When Ta2WMoN4 [P3m1] is calculated with SCAN, the electronic density of states near the Fermi level (within about 0.2 eV) is 0.305 states/eV per atom.
When ZrRuFeSn [F-43m] is calculated with DFT-LDA, the electronic density of states near the Fermi level (within about 0.2 eV) is 0.172 states/eV per atom, the average Fermi velocity is 2.181 10⁵ m/s, the Hill shear modulus is 104.1 GPa, the VRH Young's modulus is 268.7 GPa, the stiffness matrix element C11 is 356.8 GPa and the stiffness matrix element C12 is 141.9 GPa.
We ran r2SCAN+rVV10 on HfCo2Ag [P4/mmm] (on the lattice of HfCo2Cu) and found that its electronic density of states near the Fermi level (within about 0.2 eV) is 0.352 states/eV per atom, its average Fermi velocity is 3.446 10⁵ m/s, its spin polarisation of the electronic states near the Fermi level is -86.38 % and its max. atomic spin moment ms is 0.689 μ_B.
We ran r2SCAN meta-GGA on Nb2TaTi [F-43m] and found that its electronic density of states near the Fermi level (within about 0.2 eV) is 1.694 states/eV per atom and its average Fermi velocity is 4.232 10⁵ m/s.
We ran SOGGA on AuPdCa2 [Fm-3m] (biaxial ε∥ = -0.5%, (110) plane) and found that its electronic density of states near the Fermi level (within about 0.2 eV) is 0.464 states/eV per atom, its average Fermi velocity is 6.922 10⁵ m/s, its strain energy is 0.395 meV per atom and its mean biaxial stress (tension positive) is -0.526 GPa.
We ran N12 on Al2NiNb [Pmmn] and found that its electronic density of states near the Fermi level (within about 0.2 eV) is 0.575 states/eV per atom.
When CuIrW2 [Cmmm] is calculated with DFT (PBEsol), the electronic density of states near the Fermi level (within about 0.2 eV) is 0.613 states/eV per atom, the Hill shear modulus is 132.2 GPa, the VRH Young's modulus is 346.5 GPa, the direction-averaged Drude plasma frequency is 6.039 eV, the bulk resistivity × MFP, directional mean is 8.588 10⁻¹⁶ Ω m² and the VRH Poisson's ratio is 0.311.
We ran rMS-RPBEl on Ga2NAs [P3m1] (+0.5% biaxial strain in the (0001) plane) and found that its electronic density of states near the Fermi level (within about 0.2 eV) is 0.139 states/eV per atom, its strain energy is 0.436 meV per atom and its mean biaxial stress (tension positive) is 0.680 GPa.
We ran r2SCAN meta-GGA on ZrSi2CGe2 [Imm2] (biaxial ε∥ = +3%, (100) plane) and found that its electronic density of states near the Fermi level (within about 0.2 eV) is 0.277 states/eV per atom and its mean biaxial stress (tension positive) is 6.332 GPa.
We ran optPBE-vdW on 1T-PdSe2 [P-3m1] and found that its electronic density of states near the Fermi level (within about 0.2 eV) is 0.431 states/eV per atom and its average Fermi velocity is 5.080 10⁵ m/s.
We ran SCAN on Sc6Ga2C [Fm-3m] (remark: doubtful: the average over energy may be far from the value at the Fermi level itself, and can even change the other way) and found that its electronic density of states near the Fermi level (within about 0.2 eV) is 0.845 states/eV per atom.
When GaNi4Sc [Cmmm] is calculated with DFT (PBEsol), the electronic density of states near the Fermi level (within about 0.2 eV) is 0.609 states/eV per atom, the Hill shear modulus is 78.03 GPa, the VRH Young's modulus is 203.0 GPa, the direction-averaged Drude plasma frequency is 3.945 eV, the bulk resistivity × MFP, directional mean is 12.68 10⁻¹⁶ Ω m² and the VRH Poisson's ratio is 0.300.